{"formula": "InAlSn4C2", "sg": "P-6m2", "xc": "rVV10", "density of states at the Fermi level [states/eV per atom]": 0.325}